## monoclinic AsBaRbSe4 (P21/m)
r²SCAN+rVV10 results
average electron effective mass: 0.75 mₑ

## La2GeS5 (P21/c)
r²SCAN shifted to the HSE06 gap results
n(0): 2.51
electronic part of the relative permittivity (ε_el): 6.30
optical constant n at 589 nm: 2.66
zero-frequency electronic birefringence Δn(0): 0.102
birefringence value (Δn) at λ = 589 nm: 0.125
Abbe's number: 13

## orthorhombic Ca2S4Zr (Pbam)
HSE06 results
computed minimum vertical gap between the valence and conduction bands: 2.16 eV
bandgap calculated with spin–orbit coupling (SOC): 2.16 eV

## CoNi2 (C2/c)
r2SCAN results
atomic volume: 10.6 Å³ per atom

## monoclinic C10H8BrS8 (C2/c)
r²SCAN+rVV10 results
imaginary part of the interband dielectric function at 3 eV: 2.1
imaginary part of the interband dielectric function at 5 eV: 2.6

## orthorhombic Au4Cu8Ge (Pmm2)
r2SCAN results
Bader volume averaged over Cu sites: 11.7 Å3
Bader volume averaged over Au sites: 18.8 Å3
Bader volume averaged over Ge sites: 18.5 Å3

## tetragonal CuLa2Sb4 (P-4m2)
r²SCAN+rVV10 results
ħω_p: 4.62 eV
√⟨v_F²⟩: 7.96 ×10⁵ m/s
λ × ρ_0: 20.0 ×10⁻¹⁶ Ω m²
minimum unscreened plasma frequency: 1.36 eV
largest intraband plasma frequency: 5.57 eV
best-axis ρλ: 13.9 ×10⁻¹⁶ Ω m²

## tetragonal BaCa4Sr4 (I4/mmm)
r2SCAN results
remark: metallic, and in good metals electrons carry most of the heat
ratio of bulk modulus to shear modulus: 1.87
longitudinal wave speed c_L: 3.14 km/s
transverse wave speed c_T: 1.75 km/s
Debye velocity: 1.95 km/s
characteristic Debye temperature Θ: 156 K
theoretical minimum κ_L: 0.27 W m⁻¹ K⁻¹